Crystal	System	Method	Remark	O 1s binding energy shift with respect to the same atom without the defect [eV]	O 1s core-level shift in the initial-state approximation, with respect to the same atom in the absence of the defect [eV]	Final-state (screening) contribution to the O 1s binding energy shift relative to the same atom in the defect-free structure [eV]
monoclinic HfO2(010) sandwiched between TiN(001) electrodes with an excess of 7.5 O atoms/nm²	O atom (bonded to 1 Ti at 1.98 Å and 2 Hf at 2.12 Å; 2.4 Å from the defect's centre; 1.9 Å into the monoclinic HfO2(010) from the electrode's outer plane) at an O vacancy (4.1 Å into the monoclinic HfO2(010) from the electrode's outer plane) in a stack	PBEsol ΔSCF on r²SCAN geometries	atoms' shifts narrowly missed their lab check; one small model of the interface; includes a wider rearrangement of the stack; atoms move off their sites; the defect has rebonded away from its first site; a lower structure may be missing	0.56	0.32	0.24